Calculated properties

Q: What does PBEsol give for the (11-20) surface of Ga3AlPAs3 in P3m1 (5.9 Å film)?
A: The surface energy is 0.71 J/m2.

Q: What does PET-OMat-S (machine-learned potential) give for the NaGeSb (101̄0) surface in P6₃mc (film thickness 13.9 Å)?
A: The surface energy is 0.58 J/m2.

Q: What does PBEsol give for the ordered TaW₀.₅Mo₀.₅ (110) surface in P4/mmm (film thickness 9.1 Å)?
A: The surface energy is 3.05 J/m2.

Task: estimate the EAM (force field) result for the Fe₂Co₂PtNi (101̄0) surface in P3̄m1 (film thickness 10.5 Å).
Answer: surface energy 2.29 J/m2

Task: estimate the HSE06 result for the (010) surface of Mg6SSe5 in C2/m (5.7 Å film).
Answer: surface energy 0.87 J/m2

Task: estimate the SevenNet-l3i5 (machine-learned potential) result for the Rh₃Al₄ (0001) surface in R3̄m (film thickness 13.4 Å).
Answer: surface energy 1.34 J/m2

Q: What does r²SCAN give for the Y₂Co₃Ge (101̄0) surface in P6₃/mmc (film thickness 4.5 Å)?
A: The surface energy is 1.16 J/m2.

Task: estimate the HSE06 result for the Sc₆Cu₅Zn (010) surface in Cmmm (film thickness 6.8 Å) (remark: doubtful: it includes the strain energy of another functional's geometry).
Answer: surface energy 1.40 J/m2